Relaxed structures from a DFT study of interstitial O near the interface of monoclinic HfO2(001) on amorphous SiO2

They can include metastable forms and reference structures, such as a clean host or a free molecule. Learned potentials proposed many of the starting structures, and made any amorphous part.

A periodic cell (Hf50O179Si39, charge -2), relaxed in r2SCAN:
268
Lattice="11.4649 0 0 0.1224 11.5557 0 0 0 26.6217" pbc="T T T"
O 10.52 1.893 0.115
O 0.582 4.07 0.08
O 3.43 11.269 0.068
O 1.194 6.7 0.183
O 2.948 8.561 0.18
O 6.15 4.138 0.262
O 8.175 9.032 0.268
O 2.771 2.241 0.497
O 9.713 5.284 0.535
O 0.667 9.316 0.513
Hf 5.713 11.362 0.617
O 7.467 0.305 0.692
Hf 10.048 9.056 1.009
Hf 0.799 2.243 1.236
Hf 7.762 4.517 1.195
Hf 3.53 6.702 1.173
Hf 9.155 0.811 1.409
Hf 4.745 3.189 1.38
Hf 6.822 7.972 1.546
Hf 0.143 5.597 1.587
Hf 2.444 10.094 1.567
O 3.41 4.718 1.7
O 1.2 0.315 1.791
O 8.34 2.739 1.802
O 5.792 9.688 1.849
O 5.34 6.534 1.861
O 10.68 7.366 2.028
O 5.494 1.494 2.411
O 7.855 6.189 2.41
O 10.155 10.719 2.446
O 0.896 3.782 2.572
O 3.307 8.398 2.648
O 8.632 8.702 2.747
O 10.834 1.763 2.756
O 6.307 4.051 2.774
O 1.775 6.315 2.778
O 3.869 11.003 2.788
O 8.207 0.625 3.326
O 3.56 2.847 3.291
O 10.375 5.151 3.266
O 1.248 9.747 3.29
Hf 0.22 0.011 3.656
Hf 7.127 2.33 3.663
Hf 2.604 4.581 3.689
Hf 9.466 7.001 3.691
Hf 4.9 9.361 3.748
O 6.186 7.814 3.76
Hf 3.999 1.043 4.038
Hf 6.237 5.832 3.985
Hf 1.779 7.954 4.145
Hf 8.674 10.33 4.076
Hf 10.847 3.373 4.152
O 1.943 0.8 4.427
O 4.277 5.469 4.412
O 6.654 10.259 4.402
O 8.854 3.079 4.495
O 11.227 7.583 4.575
O 5.872 1.336 5.067
O 1.301 3.632 5.123
O 8.186 5.941 5.076
O 10.559 10.561 5.073
O 3.656 8.251 5.186
O 11.145 1.48 5.35
O 6.574 3.776 5.351
O 2.031 6.083 5.415
O 8.938 8.407 5.38
O 4.371 10.725 5.364
O 3.596 2.03 5.944
O 1.366 8.987 5.943
O 10.484 4.401 5.974
O 8.299 11.279 5.979
O 5.932 6.53 6.057
Hf 1.595 1.744 6.277
Hf 8.438 4.096 6.287
Hf 3.923 6.37 6.348
Hf 10.836 8.64 6.324
Hf 6.292 11.005 6.282
Hf 9.909 0.438 6.704
Hf 5.324 2.769 6.691
Hf 7.66 7.345 6.716
Hf 3.116 9.663 6.735
Hf 0.759 5.076 6.773
O 6.662 9.118 7.047
O 8.947 2.259 7.115
O 4.313 4.523 7.107
O 2.127 11.45 7.052
O 11.306 6.872 7.237
O 6.217 1.073 7.671
O 1.643 3.37 7.726
O 10.88 10.293 7.664
O 8.565 5.679 7.753
O 3.998 7.963 7.776
O 4.777 10.544 7.941
O 0.099 1.308 7.962
O 6.997 3.66 7.977
O 2.433 5.938 8.042
O 9.336 8.217 8.023
O 8.843 0.116 8.546
O 2.012 9.314 8.522
O 4.289 2.452 8.564
O 11.144 4.725 8.636
O 6.66 7.053 8.676
Hf 7.909 1.897 8.874
Hf 3.308 4.216 8.949
Hf 5.662 8.819 8.912
Hf 1.085 11.122 8.869
Hf 10.218 6.538 9.038
Hf 4.706 0.613 9.274
Hf 9.384 9.847 9.333
Hf 0.158 2.909 9.362
Hf 7.096 5.225 9.399
Hf 2.489 7.563 9.432
O 2.705 0.264 9.675
O 7.388 9.566 9.693
O 5.087 4.92 9.837
O 9.632 2.463 9.868
O 0.517 7.129 9.91
O 11.26 10.126 10.216
O 6.592 0.844 10.251
O 2.021 3.176 10.311
O 8.949 5.405 10.409
O 4.422 7.74 10.394
O 7.32 3.308 10.521
O 5.132 10.234 10.506
O 0.454 0.999 10.553
O 2.816 5.604 10.626
O 9.677 7.934 10.722
O 4.318 1.608 11.09
O 2.104 8.858 11.111
O 8.964 10.955 11.142
O 11.248 3.881 11.264
Hf 2.312 1.207 11.523
O 6.705 6.123 11.52
Hf 9.208 3.646 11.572
Hf 4.705 5.933 11.6
Hf 7.055 10.464 11.576
Hf 0.111 8.273 11.689
Hf 6.134 2.201 11.775
Hf 10.744 11.539 11.825
Hf 3.847 9.472 11.887
Hf 1.56 4.588 12.012
Hf 8.412 7.031 12.338
O 7.518 8.756 12.348
O 3.024 11.149 12.373
O 5.002 3.846 12.477
O 1.456 6.894 12.558
O 10.996 9.846 12.725
O 9.635 1.654 12.803
O 7.198 0.672 12.876
O 2.532 2.885 12.852
O 7.603 3.08 13.042
O 4 7.736 13.012
O 9.365 4.929 13.099
O 5.464 10.498 13.074
O 0.68 0.655 13.159
O 3.289 5.404 13.249
O 10.481 7.079 13.154
Si 3.996 3.091 13.531
O 4.763 1.583 13.63
Si 8.24 1.71 13.636
Si 2.711 6.89 13.571
O 0.497 4.793 13.654
Si 10.606 5.596 13.918
Si 5.023 0.025 14.229
O 8.058 6.917 14.334
O 1.588 9.801 14.261
Si 0.82 11.268 14.459
O 3.9 3.547 15.037
O 2.287 7.375 15.065
O 3.934 10.966 15.074
O 10.788 11.014 15.089
O 8.181 1.676 15.266
O 6.126 0.219 15.388
O 10.447 5.431 15.528
Si 1.582 8.763 15.519
O 8.925 9.11 15.525
O 1.536 0.389 15.7
Si 8.199 7.652 15.738
O 11.491 8.594 15.904
Si 10.328 9.739 15.99
Si 6.876 1.362 16.227
Si 2.9 11.074 16.29
O 5.972 2.708 16.445
O 6.74 7.831 16.396
Si 4.582 3.562 16.484
O 2.403 9.563 16.683
O 4.762 5.129 16.821
O 9.005 6.896 16.962
Si 10.249 5.874 17.063
O 3.481 2.925 17.471
O 10.215 10.23 17.51
O 3.435 0.269 17.55
O 0.108 6.618 17.63
O 7.208 0.749 17.688
O 4.553 7.693 17.653
Si 6.071 8.284 17.778
Si 4.171 6.138 17.949
O 6.308 9.872 17.862
O 2.585 6.001 18.107
O 10.014 4.66 18.157
Si 3.062 1.64 18.34
O 1.485 1.618 18.648
Si 7.019 11.055 18.707
Si 1.179 6.355 18.805
Si 10.046 10.508 19.078
O 6.639 7.654 19.175
O 4.915 5.669 19.301
O 10.733 0.296 19.435
O 8.448 10.642 19.369
Si 10.697 4.321 19.623
O 3.956 1.715 19.664
O 0.65 5.107 19.684
O 1.322 7.654 19.735
Si 0.371 1.404 19.811
O 10.994 2.767 19.891
O 10.723 9.31 19.936
O 5.929 11.375 19.85
Si 6.124 6.407 20.079
O 7.355 5.402 20.298
O 1.78 10.099 20.471
Si 0.699 8.882 20.564
Si 4.796 0.775 20.67
O 9.772 4.777 20.858
O 1.171 0.988 21.176
O 5.794 1.72 21.488
Si 8.32 4.945 21.523
O 5.49 6.813 21.517
O 3.779 11.527 21.526
Si 2.175 11.223 21.593
O 5.201 4.197 22.026
O 7.728 3.528 22.102
O 0.513 8.5 22.124
Si 6.218 2.982 22.383
Si 5.082 5.707 22.639
O 8.368 6.097 22.653
O 1.713 10.623 23.036
O 3.628 5.908 23.251
Si 0.739 9.36 23.49
O 6.056 2.415 23.894
O 6.116 5.776 23.865
Si 7.507 6.57 23.979
O 7.385 8.149 24.092
O 10.803 9.866 24.056
O 10.037 0.72 24.379
O 11.34 2.958 24.424
O 1.802 4.729 24.455
O 3.526 1.4 24.59
O 1.413 8.429 24.626
Si 3.319 5.204 24.698
O 8.249 10.293 24.684
O 10.791 5.479 24.761
Si 4.813 2.384 24.915
O 4.187 3.855 24.934
Si 9.732 10.76 24.897
Si 0.409 4.341 25.094
Si 11.083 1.587 25.214
O 8.25 5.936 25.281
Si 7.171 9.128 25.465
O 1.108 0.986 25.644
O 5.989 10.287 25.676
Si 9.768 6.204 25.783
O 3.647 6.163 25.901
Si 2.733 1.038 25.968
O 10.201 7.71 26.024
Si 1.454 8.196 26.228
O 6.258 7.878 26.297
O 5.219 1.799 26.383
O 10.075 10.86 26.498

A periodic cell (Hf50O179Si39), relaxed in r2SCAN:
268
Lattice="11.4649 0 0 0.1224 11.5557 0 0 0 26.6217" pbc="T T T"
O 10.489 1.845 0.103
O 0.53 4.093 0.053
O 2.845 8.682 0.053
O 7.962 8.839 0.099
O 3.445 11.326 0.092
O 1.241 6.741 0.247
O 6.193 4.041 0.29
O 5.312 7.831 0.263
O 2.767 2.304 0.506
O 9.638 5.299 0.532
O 0.563 9.316 0.517
O 7.454 0.306 0.604
O 5.709 6.465 0.731
Hf 5.689 11.416 0.707
Hf 3.576 6.822 0.891
Hf 9.981 9.024 0.976
Hf 0.774 2.237 1.222
Hf 7.759 4.49 1.252
Hf 9.123 0.795 1.405
Hf 4.704 3.193 1.377
Hf 2.395 10.105 1.534
Hf 0.133 5.588 1.594
O 3.601 4.925 1.741
Hf 6.836 7.98 1.675
O 1.181 0.317 1.773
O 8.336 2.706 1.837
O 10.621 7.36 2.006
O 5.952 9.791 1.952
O 5.468 1.465 2.363
O 10.116 10.684 2.401
O 0.904 3.775 2.542
O 7.774 6.167 2.501
O 3.285 8.358 2.53
O 10.812 1.745 2.746
O 8.576 8.665 2.71
O 6.29 4.035 2.82
O 3.863 10.969 2.761
O 1.649 6.272 2.85
O 3.529 2.857 3.218
O 10.33 5.12 3.242
O 8.119 0.555 3.28
O 1.249 9.742 3.27
O 5.799 7.542 3.392
Hf 0.212 0.004 3.657
Hf 7.142 2.304 3.689
Hf 2.622 4.63 3.691
Hf 9.492 6.968 3.717
Hf 4.839 9.366 3.728
Hf 3.971 1.062 4.025
Hf 1.771 7.94 4.124
Hf 8.655 10.304 4.099
Hf 10.86 3.355 4.159
Hf 6.318 5.689 4.172
O 1.937 0.788 4.405
O 8.854 3.035 4.517
O 4.324 5.375 4.487
O 6.656 9.971 4.499
O 11.23 7.564 4.566
O 5.865 1.317 5.031
O 10.539 10.554 5.042
O 1.31 3.642 5.099
O 8.22 5.929 5.13
O 3.647 8.257 5.143
O 11.152 1.469 5.341
O 4.374 10.734 5.34
O 6.6 3.788 5.387
O 2.069 6.086 5.426
O 8.95 8.386 5.372
O 3.595 2.057 5.898
O 1.363 8.979 5.919
O 8.273 11.311 5.919
O 10.499 4.383 5.967
O 5.954 6.636 6.022
Hf 1.593 1.74 6.287
Hf 10.853 8.619 6.343
Hf 6.276 10.955 6.304
Hf 8.481 4.056 6.355
Hf 3.929 6.359 6.377
Hf 9.902 0.416 6.709
Hf 5.318 2.751 6.718
Hf 3.108 9.655 6.737
Hf 0.778 5.065 6.788
Hf 7.704 7.348 6.795
O 2.143 11.449 7.039
O 8.974 2.237 7.138
O 4.383 4.544 7.149
O 6.732 9.131 7.124
O 11.319 6.857 7.237
O 10.882 10.278 7.641
O 6.211 1.05 7.658
O 1.657 3.354 7.711
O 8.577 5.653 7.778
O 4.006 7.959 7.762
O 4.782 10.519 7.931
O 0.102 1.29 7.951
O 7.019 3.626 8
O 2.449 5.917 8.048
O 9.354 8.192 8.036
O 8.82 0.076 8.518
O 4.275 2.429 8.539
O 2.008 9.298 8.505
O 11.157 4.707 8.628
O 6.656 7.024 8.679
Hf 7.913 1.871 8.909
Hf 5.668 8.806 8.947
Hf 1.089 11.112 8.876
Hf 3.325 4.21 8.981
Hf 10.234 6.513 9.075
Hf 4.705 0.597 9.287
Hf 0.163 2.892 9.374
Hf 7.102 5.203 9.444
Hf 9.381 9.83 9.358
Hf 2.496 7.556 9.455
O 2.709 0.247 9.669
O 7.396 9.52 9.74
O 9.639 2.433 9.874
O 5.097 4.882 9.872
O 0.533 7.101 9.924
O 11.261 10.124 10.202
O 6.592 0.834 10.255
O 2.026 3.171 10.304
O 8.966 5.379 10.412
O 4.43 7.729 10.395
O 0.462 0.987 10.546
O 7.335 3.288 10.542
O 5.138 10.228 10.515
O 2.832 5.597 10.644
O 9.692 7.914 10.732
O 4.319 1.616 11.074
O 2.112 8.842 11.11
O 8.969 10.955 11.137
O 11.256 3.862 11.266
Hf 2.315 1.203 11.531
O 6.715 6.114 11.526
Hf 9.218 3.62 11.599
Hf 4.709 5.913 11.64
Hf 7.063 10.45 11.61
Hf 0.118 8.248 11.713
Hf 6.133 2.188 11.799
Hf 10.754 11.532 11.832
Hf 3.856 9.462 11.904
Hf 1.558 4.585 12.038
Hf 8.419 7.021 12.379
O 7.539 8.754 12.385
O 3.033 11.141 12.36
O 5.009 3.845 12.501
O 1.467 6.877 12.575
O 11.005 9.832 12.712
O 9.642 1.65 12.803
O 2.539 2.881 12.848
O 7.212 0.66 12.884
O 4.009 7.712 13.012
O 0.701 0.657 13.144
O 7.609 3.066 13.056
O 9.361 4.926 13.103
O 5.463 10.492 13.091
O 10.49 7.065 13.175
O 3.29 5.39 13.283
O 4.777 1.579 13.613
Si 3.996 3.084 13.55
Si 2.717 6.883 13.599
Si 8.252 1.698 13.654
O 0.486 4.778 13.668
Si 10.595 5.58 13.947
Si 5.033 0.029 14.247
O 1.599 9.822 14.268
O 8.084 6.918 14.36
Si 0.837 11.292 14.465
O 10.79 11.04 15.05
O 3.868 3.494 15.064
O 2.292 7.401 15.078
O 3.93 11.007 15.089
O 8.203 1.667 15.278
O 6.14 0.231 15.395
O 10.415 5.393 15.549
Si 1.594 8.795 15.539
O 8.943 9.133 15.529
O 1.532 0.416 15.712
Si 8.227 7.675 15.759
O 11.504 8.644 15.935
Si 10.337 9.787 15.989
Si 6.888 1.376 16.238
Si 2.902 11.115 16.314
O 5.994 2.731 16.426
O 6.763 7.853 16.399
Si 4.6 3.576 16.487
O 2.42 9.597 16.697
O 4.777 5.157 16.759
O 9.043 6.929 16.98
Si 10.262 5.875 17.082
O 3.535 2.973 17.531
O 10.218 10.338 17.488
O 3.427 0.319 17.572
O 0.164 6.588 17.579
O 7.201 0.78 17.708
O 4.573 7.708 17.651
Si 6.086 8.313 17.774
Si 4.208 6.144 17.917
O 6.321 9.9 17.863
O 2.629 5.982 18.112
O 10.016 4.71 18.229
Si 3.084 1.687 18.382
O 1.507 1.696 18.701
Si 7.03 11.077 18.718
Si 1.219 6.373 18.776
Si 10.064 10.583 19.063
O 4.988 5.652 19.245
O 6.667 7.686 19.17
O 8.467 10.681 19.376
O 10.742 0.37 19.453
O 1.371 7.722 19.636
O 3.981 1.729 19.708
Si 10.719 4.39 19.69
O 0.667 5.186 19.724
Si 0.386 1.468 19.853
O 10.762 9.371 19.888
O 5.942 11.371 19.875
O 11.02 2.838 19.979
Si 6.155 6.425 20.043
O 7.395 5.444 20.318
Si 0.74 8.922 20.487
O 1.821 10.141 20.457
Si 4.825 0.781 20.698
O 9.81 4.869 20.945
O 1.182 1.012 21.214
O 5.856 1.707 21.516
O 5.478 6.821 21.474
Si 8.337 5.015 21.56
Si 2.196 11.246 21.599
O 3.803 11.552 21.575
O 5.238 4.19 21.98
O 0.542 8.484 22.04
O 7.762 3.595 22.159
Si 6.261 2.996 22.378
Si 5.043 5.696 22.555
O 8.293 6.199 22.692
O 1.708 10.604 23.031
O 3.544 5.813 23.083
Si 0.731 9.327 23.406
O 6.061 2.471 23.907
O 5.998 5.835 23.856
O 10.761 9.811 23.948
Si 7.389 6.616 23.991
O 7.103 8.179 24.25
O 10.121 0.703 24.327
O 11.246 2.978 24.414
O 1.704 4.687 24.359
Si 3.22 5.165 24.54
O 8.269 10.417 24.496
O 3.51 1.435 24.57
O 1.298 8.378 24.589
O 10.703 5.492 24.755
Si 9.796 10.769 24.801
Si 4.8 2.419 24.896
O 4.141 3.886 24.935
Si 0.33 4.354 25.065
Si 11.09 1.606 25.206
O 8.144 6.045 25.311
Si 7.263 9.42 25.3
O 1.121 1.057 25.671
O 3.469 6.224 25.68
O 5.949 10.232 25.729
Si 9.687 6.212 25.78
Si 2.759 1.093 25.972
O 10.181 7.71 26.012
Si 1.349 8.223 26.193
O 5.174 1.805 26.366
O 9.967 10.772 26.421

A periodic cell (Hf50O179Si39, charge +1, net moment 1 μB), relaxed in r2SCAN:
268
Lattice="11.4649 0 0 0.1224 11.5557 0 0 0 26.6217" pbc="T T T"
O 10.5 1.875 0.134
O 0.592 4.107 0.059
O 2.888 8.689 0.095
O 7.962 8.812 0.077
O 3.489 11.385 0.117
O 1.193 6.789 0.245
O 6.51 4.565 0.287
O 9.785 5.426 0.376
O 0.604 9.355 0.543
O 7.451 0.273 0.64
O 2.801 2.328 0.578
O 5.43 7.043 0.708
Hf 5.692 11.395 0.708
Hf 3.529 6.817 0.969
Hf 10.012 9.031 0.985
Hf 0.78 2.244 1.252
Hf 9.142 0.756 1.413
Hf 8.285 4.526 1.439
Hf 4.637 3.155 1.553
Hf 0.169 5.606 1.56
Hf 6.812 7.982 1.639
Hf 2.408 10.114 1.565
O 1.201 0.331 1.787
O 3.645 4.92 1.785
O 8.355 2.636 1.887
O 5.863 9.734 1.892
O 10.621 7.346 2.014
O 5.426 1.406 2.434
O 10.137 10.675 2.413
O 7.738 6.207 2.455
O 0.872 3.805 2.573
O 3.266 8.345 2.572
O 10.816 1.731 2.749
O 8.603 8.667 2.725
O 6.279 3.979 2.754
O 1.657 6.262 2.849
O 3.849 10.938 2.81
O 10.053 4.959 2.96
O 3.483 2.824 3.234
O 8.119 0.526 3.291
O 1.235 9.733 3.279
O 5.852 7.551 3.454
Hf 7.119 2.265 3.703
Hf 9.451 6.984 3.71
Hf 0.325 11.548 3.675
Hf 2.576 4.63 3.751
Hf 4.832 9.326 3.762
Hf 3.958 1.002 4.086
Hf 1.753 7.938 4.144
Hf 8.649 10.291 4.118
Hf 10.823 3.325 4.163
Hf 6.286 5.666 4.151
O 1.921 0.765 4.431
O 8.833 2.994 4.528
O 4.305 5.35 4.485
O 6.64 10 4.474
O 11.207 7.483 4.569
O 5.853 1.296 5.066
O 1.28 3.623 5.108
O 8.195 5.912 5.084
O 10.538 10.544 5.055
O 3.632 8.238 5.162
O 11.127 1.48 5.337
O 6.582 3.769 5.366
O 2.058 6.059 5.421
O 8.937 8.367 5.363
O 4.362 10.716 5.361
O 3.575 2.046 5.912
O 10.467 4.451 5.881
O 1.339 8.957 5.92
O 8.265 11.284 5.94
O 5.94 6.579 6.026
Hf 1.573 1.724 6.31
Hf 6.268 10.941 6.324
Hf 8.454 4.046 6.35
Hf 3.918 6.339 6.397
Hf 10.829 8.599 6.356
Hf 9.889 0.406 6.73
Hf 5.308 2.736 6.737
Hf 0.75 5.055 6.803
Hf 7.677 7.327 6.792
Hf 3.09 9.635 6.763
O 2.127 11.43 7.044
O 8.976 2.243 7.142
O 4.362 4.523 7.149
O 6.701 9.102 7.103
O 11.318 6.853 7.251
O 10.865 10.255 7.647
O 6.199 1.03 7.672
O 1.632 3.341 7.712
O 8.558 5.638 7.758
O 3.991 7.936 7.77
O 4.766 10.499 7.939
O 0.088 1.271 7.951
O 6.997 3.61 7.99
O 2.429 5.897 8.045
O 9.334 8.176 8.023
O 8.816 0.074 8.524
O 4.26 2.414 8.542
O 1.989 9.279 8.509
O 11.114 4.681 8.598
O 6.648 7.014 8.675
Hf 7.901 1.864 8.919
Hf 1.076 11.097 8.892
Hf 3.311 4.195 8.992
Hf 5.653 8.791 8.96
Hf 10.214 6.506 9.08
Hf 4.69 0.582 9.303
Hf 0.143 2.88 9.386
Hf 7.083 5.192 9.45
Hf 9.369 9.812 9.368
Hf 2.482 7.537 9.473
O 2.693 0.235 9.672
O 7.378 9.526 9.721
O 9.625 2.419 9.879
O 5.08 4.872 9.867
O 0.517 7.07 9.932
O 11.253 10.113 10.208
O 6.582 0.828 10.261
O 2.011 3.164 10.304
O 8.954 5.371 10.401
O 4.422 7.719 10.395
O 0.447 0.979 10.547
O 7.322 3.281 10.539
O 5.124 10.22 10.52
O 2.822 5.592 10.646
O 9.677 7.919 10.711
O 4.304 1.608 11.075
O 2.105 8.827 11.11
O 8.959 10.942 11.136
O 11.241 3.863 11.254
Hf 2.298 1.196 11.542
O 6.703 6.095 11.511
Hf 9.203 3.611 11.605
Hf 7.049 10.451 11.611
Hf 4.696 5.901 11.65
Hf 0.106 8.242 11.717
Hf 6.119 2.18 11.809
Hf 10.74 11.525 11.843
Hf 3.85 9.453 11.916
Hf 1.545 4.58 12.046
Hf 8.398 7.014 12.375
O 7.508 8.742 12.358
O 3.021 11.131 12.354
O 4.995 3.84 12.498
O 1.455 6.873 12.586
O 10.989 9.822 12.714
O 9.63 1.649 12.799
O 7.205 0.655 12.885
O 2.527 2.876 12.851
O 4.008 7.69 13.004
O 0.694 0.654 13.14
O 7.597 3.06 13.055
O 9.343 4.923 13.099
O 10.469 7.059 13.148
O 5.454 10.493 13.093
O 3.273 5.378 13.286
O 4.765 1.575 13.61
Si 3.984 3.082 13.556
Si 2.71 6.875 13.606
Si 8.243 1.694 13.659
O 0.462 4.767 13.658
Si 10.58 5.583 13.937
Si 5.027 0.028 14.256
O 8.054 6.919 14.342
O 1.601 9.828 14.262
Si 0.838 11.297 14.47
O 3.868 3.496 15.066
O 2.301 7.409 15.079
O 3.928 10.995 15.092
O 10.791 11.039 15.05
O 8.201 1.668 15.28
O 6.134 0.244 15.399
O 10.417 5.435 15.536
Si 1.593 8.801 15.534
O 8.941 9.124 15.499
O 1.538 0.43 15.705
Si 8.196 7.683 15.741
O 11.499 8.631 15.901
Si 10.332 9.773 15.974
Si 6.886 1.387 16.245
Si 2.9 11.123 16.319
O 6 2.748 16.425
O 6.73 7.897 16.361
Si 4.606 3.594 16.489
O 4.77 5.179 16.747
O 2.398 9.61 16.7
O 8.982 6.916 16.964
Si 10.227 5.895 17.072
O 3.545 2.991 17.535
O 10.213 10.297 17.481
O 3.437 0.331 17.566
O 0.087 6.652 17.611
O 4.544 7.734 17.618
O 7.201 0.786 17.711
Si 6.06 8.327 17.752
Si 4.157 6.174 17.88
O 6.309 9.909 17.877
O 2.571 6.025 18.022
O 10.011 4.686 18.171
Si 3.098 1.701 18.379
O 1.519 1.706 18.686
Si 7.035 11.082 18.723
Si 1.188 6.391 18.757
O 6.638 7.66 19.13
Si 10.07 10.57 19.052
O 4.88 5.686 19.242
O 10.759 0.358 19.415
O 8.476 10.68 19.371
Si 10.714 4.375 19.63
O 3.997 1.742 19.703
O 0.664 5.166 19.675
O 1.373 7.707 19.662
Si 0.387 1.467 19.823
O 11.007 2.827 19.947
O 10.771 9.372 19.898
O 5.962 11.389 19.891
Si 6.105 6.406 19.998
O 7.319 5.372 20.217
Si 0.75 8.925 20.494
O 1.836 10.141 20.457
Si 4.839 0.801 20.701
O 9.782 4.875 20.857
O 1.181 1.021 21.191
O 5.861 1.725 21.537
Si 8.306 5.031 21.451
O 5.49 6.811 21.456
O 3.688 0.02 21.575
Si 2.205 11.266 21.579
O 5.223 4.191 22.039
O 7.763 3.642 22.147
O 0.558 8.51 22.058
Si 6.278 3.011 22.393
O 8.276 6.303 22.489
Si 5.08 5.717 22.574
O 1.723 10.652 23.028
O 3.601 5.861 23.156
Si 0.76 9.373 23.406
O 6.093 5.88 23.834
Si 7.466 6.71 23.842
O 6.121 2.478 23.931
O 10.788 9.851 23.961
O 7.118 8.253 24.168
O 10.152 0.737 24.358
O 11.192 3.053 24.445
O 1.868 4.48 24.388
O 8.293 10.471 24.525
Si 3.3 5.18 24.596
O 1.357 8.454 24.6
O 3.631 1.531 24.691
O 10.971 5.634 24.698
Si 9.827 10.8 24.818
Si 4.92 2.514 24.986
O 4.336 4.008 25.059
Si 0.438 4.372 25.056
O 8.364 6.187 25.074
Si 11.094 1.67 25.225
Si 7.288 9.437 25.272
Si 9.857 6.347 25.62
O 1.154 1.159 25.688
O 3.384 6.26 25.732
O 5.958 10.211 25.736
Si 2.784 1.154 26.015
O 10.284 7.844 25.954
O 7.429 3.938 26.174
Si 1.38 8.267 26.194
O 9.982 10.795 26.446
O 5.345 2.026 26.5
